DFT results

Task: estimate the DFT (PBEsol) result for Mg-Ta co-doped h-BN-like AlN (25% Mg, 12.5% Ta of cation sites), constrained to be planar (clamped to the wurtzite phase's (0001) plane at +1% biaxial strain, one quasi-random Al30Mg12Ta6N48 cell) (remark: not checked against measurements).
Answer: cell length a 3.259 angstrom and c lattice parameter 4.411 angstrom

Task: estimate the DFT (PBEsol) result for wurtzite AlN with 16.7% Ca and 16.7% Hf on the cation sublattice ((0001) film at +3% biaxial strain, one quasi-random Al32Ca8Hf8N48 cell) (remark: not checked against measurements).
Answer: cell length a 3.402 angstrom and c lattice parameter 4.948 angstrom

Q: What does DFT (r2SCAN) give for HfO2:(La,Ta) in the polar Pca2₁ phase, on 6.25% and 6.25% of cation sites respectively ((001) film at -2% biaxial strain, one quasi-random Hf28La2Ta2O64 cell) (remark: not checked against measurements)?
A: The cell length a is 5.168 angstrom, the unit-cell parameter b is 4.968 angstrom and the c lattice parameter is 5.165 angstrom.

Task: estimate the r²SCAN+rVV10 result for perovskite SrTiO3 with 3 Sn for Ti in 8 formula units (one quasi-random cell, stress-free, space group P1, pseudocubic axes a ≤ b ≤ c) (remark: not checked against measurements).
Answer: a-axis length 3.938 angstrom, b lattice parameter 3.939 angstrom, unit cell parameter c 3.974 angstrom, volume per formula unit 61.65 Å³, average bond angle at the anions bridging octahedra 166.9 degrees and largest absolute difference between a cell angle and 90° 0.2 degrees

Task: estimate the DFT (PBEsol) result for layered hexagonal (held flat) AlN with Ca on 12.5% of the cation sites and Ti on 12.5% of the cation sites (stress-free, one quasi-random Al36Ca6Ti6N48 cell) (remark: not checked against measurements).
Answer: cell length a 3.403 angstrom and c lattice parameter 4.267 angstrom

Task: estimate the DFT (LDA) result for layered hexagonal (held flat) AlN with Zn on 8.33% of the cation sites and Si on 8.33% of the cation sites (stress-free, one quasi-random Al40Zn4Si4N48 cell) (remark: not checked against measurements).
Answer: cell length a 3.269 angstrom and c lattice parameter 4.142 angstrom

Q: What does RPBE give for Cu3Au-type Mg3In?
A: The cell length a is 4.556 angstrom.

Task: estimate the r²SCAN+rVV10 result for sphalerite-structure ZnO:(Li,In) with 4.17 at.% Li and 4.17 at.% In relative to all cations (stress-free, one quasi-random Zn44Li2In2O48 cell) (remark: not checked against measurements).
Answer: cell length a 4.552 angstrom

Task: estimate the DFT (r2SCAN) result for polar Pca2₁ ZrO2 containing Ba on 3.12% of cation sites together with compensating O-site vacancies on 1.56% of O sites ((001) film at +1% biaxial strain, one quasi-random Zr31BaO63 cell) (remark: not checked against measurements).
Answer: cell length a 5.361 angstrom, unit-cell parameter b 5.125 angstrom and c lattice parameter 5.096 angstrom

Q: What does DFT (r2SCAN) give for wurtzite AlN with 16.7% Ca and 16.7% Zr on the cation sublattice ((0001) film at +1% biaxial strain, one quasi-random Al32Ca8Zr8N48 cell) (remark: not checked against measurements)?
A: The cell length a is 3.343 angstrom and the c lattice parameter is 5.107 angstrom.

Task: estimate the DFT (PBEsol) result for sphalerite-structure AlN:(Mg,V) with 16.7 at.% Mg and 8.33 at.% V relative to all cations (stress-free, one quasi-random Al36Mg8V4N48 cell) (remark: not checked against measurements).
Answer: cell length a 4.437 angstrom

Task: estimate the DFT (r2SCAN) result for titanium-doped zinc blende Al0.75Sc0.25N, 18.8% of cation sites, with vacancy compensation on 6.25% of cation sites (stress-free, one quasi-random Al24Sc12Ti9N48 cell) (remark: not checked against measurements).
Answer: cell length a 4.542 angstrom

Q: What does DFT (r2SCAN) give for wurtzite AlN with 8.33% Mg and 8.33% Ti on the cation sublattice ((0001) film at -3% biaxial strain, one quasi-random Al40Mg4Ti4N48 cell) (remark: not checked against measurements)?
A: The cell length a is 3.056 angstrom and the c lattice parameter is 5.087 angstrom.

Task: estimate the DFT (r2SCAN) result for wurtzite GaN with 8.33% Zn and 8.33% Zr on the cation sublattice ((0001) film at 0% biaxial strain, one quasi-random Ga40Zn4Zr4N48 cell) (remark: not checked against measurements).
Answer: cell length a 3.231 angstrom and c lattice parameter 5.205 angstrom

Task: estimate the RPBE result for B2 AuZn (Pm-3m) (remark: the lattice has imaginary phonons at 295 K in one or more functionals).
Answer: cell length a 3.2213 angstrom
As measured, it has a = 3.152 Å (CsCl type (B2)).

Q: What does DFT (PBEsol) give for layered hexagonal (held flat) GaN with Zn on 16.7% of the cation sites and Zr on 16.7% of the cation sites (stress-free, one quasi-random Ga32Zn8Zr8N48 cell) (remark: not checked against measurements)?
A: The cell length a is 3.396 angstrom and the c lattice parameter is 4.706 angstrom.

Q: What does r²SCAN+rVV10 give for gadolinium-doped wurtzite GaN (41.7% of cation sites) (stress-free, one quasi-random Ga28Gd20N48 cell) (remark: not checked against measurements)?
A: The cell length a is 3.466 angstrom and the c lattice parameter is 5.400 angstrom.

Task: estimate the DFT (LDA) result for polar orthorhombic (Pca21) Hf0.5Zr0.5O2 with Sn on 6.25% of the cation sites ((001) film at -2% biaxial strain, one quasi-random Hf15Zr15Sn2O64 cell) (remark: not checked against measurements).
Answer: cell length a 5.097 angstrom, unit-cell parameter b 4.896 angstrom and c lattice parameter 5.088 angstrom

Q: What does DFT (PBEsol) give for Al0.75Sc0.25N, layered hexagonal, buckling suppressed by constraint, Zr dopant on 6.25% and compensating V_cation on 2.08% of cation sites (stress-free, one quasi-random Al32Sc12Zr3N48 cell) (remark: not checked against measurements)?
A: The cell length a is 3.432 angstrom and the c lattice parameter is 4.292 angstrom.

Q: What does DFT (LDA) give for (Sc, Ta) co-doped anatase TiO2 (1 Sc_Ti + 1 Ta_Ti in 8 f.u.) (lowest arrangement found, stress-free, space group P-42m, the ideal anatase cell's axes a ≤ b) (remark: not checked against measurements)?
A: The a-axis length is 3.778 angstrom, the b lattice parameter is 3.778 angstrom, the unit cell parameter c is 9.645 angstrom and the volume per formula unit is 34.41 Å³.

Task: estimate the DFT (PBEsol) result for h-AlN (layers fixed flat) with 33.3% Sc on the cation sublattice in fully substituted c-axis columns (stress-free, Al32Sc16N48 cell).
Answer: cell length a 3.424 angstrom and c lattice parameter 4.307 angstrom

Q: What does DFT (LDA) give for gallium-doped wurtzite Al0.75Sc0.25N (25% of cation sites) (stress-free, one quasi-random Al24Sc12Ga12N48 cell)?
A: The cell length a is 3.210 angstrom and the c lattice parameter is 5.029 angstrom.

Q: What does r²SCAN+rVV10 give for Pca2₁ Hf0.5Zr0.5O2 with 6.25% Ce on the cation sites ((001) film at -1% biaxial strain, one quasi-random Hf15Zr15Ce2O64 cell) (remark: not checked against measurements)?
A: The cell length a is 5.218 angstrom, the unit-cell parameter b is 5.016 angstrom and the c lattice parameter is 5.126 angstrom.

Q: What does hybrid DFT (HSE06) give for gallium-doped wurtzite Al0.75Sc0.25N (8.33% of cation sites) (stress-free, one quasi-random Al32Sc12Ga4N48 cell) (remark: not checked against measurements)?
A: The cell length a is 3.225 angstrom and the c lattice parameter is 5.025 angstrom.

Q: What does DFT (LDA) give for GaN in the sodium chloride structure with Be occupying 12.5% of the cation positions and 4.17% of the N positions left vacant to balance the charge (stress-free, one quasi-random Ga42Be6N46 cell) (remark: not checked against measurements)?
A: The cell length a is 4.195 angstrom.

Q: What does DFT (LDA) give for polar Pca2₁ ZrO2 containing Cd on 3.12% of cation sites together with compensating O-site vacancies on 1.56% of O sites (stress-free, one quasi-random Zr31CdO63 cell) (remark: not checked against measurements)?
A: The cell length a is 5.213 angstrom, the unit-cell parameter b is 5.017 angstrom and the c lattice parameter is 5.049 angstrom.

Q: What does r²SCAN+rVV10 give for B1-phase GaN with Zn occupying 25% and Si occupying 25% of cation sites (stress-free, one quasi-random Ga24Zn12Si12N48 cell) (remark: not checked against measurements)?
A: The cell length a is 4.178 angstrom.

Q: What does DFT (r2SCAN) give for polar orthorhombic (Pca21) ZrO2 ((001) film at +1% biaxial strain) (remark: not checked against measurements)?
A: The cell length a is 5.339 angstrom, the unit-cell parameter b is 5.123 angstrom and the c lattice parameter is 5.068 angstrom.

Q: What does r²SCAN+rVV10 give for Ca-Zr co-doped h-BN-like Al0.75Sc0.25N (2.08% Ca, 2.08% Zr of cation sites), constrained to be planar (stress-free, one quasi-random Al34Sc12ZrCaN48 cell) (remark: not checked against measurements)?
A: The cell length a is 3.417 angstrom and the c lattice parameter is 4.287 angstrom.

Task: estimate the DFT (LDA) result for polar Pca2₁ Hf0.5Zr0.5O2 containing Sb on 6.25% of cation sites together with compensating O-site vacancies on 1.56% of O sites (stress-free, one quasi-random Hf15Zr15Sb2O63 cell) (remark: not checked against measurements).
Answer: cell length a 5.222 angstrom, unit-cell parameter b 5.005 angstrom and c lattice parameter 5.032 angstrom

Q: What does DFT (LDA) give for Ge-substituted rutile TiO2 (3 Ge_Ti per 8-f.u. cell) (one quasi-random cell, stress-free, space group C2/m, the ideal rutile cell's axes a ≤ b) (remark: not checked against measurements)?
A: The a-axis length is 4.489 angstrom, the b lattice parameter is 4.489 angstrom, the unit cell parameter c is 2.910 angstrom, the volume per formula unit is 29.33 Å³ and the largest absolute difference between a cell angle and 90° is 0.2 degrees.

Q: What does DFT (LDA) give for rock salt AlN with Dy on 16.7% of the cation sites (stress-free, one quasi-random Al40Dy8N48 cell) (remark: not checked against measurements)?
A: The cell length a is 4.204 angstrom.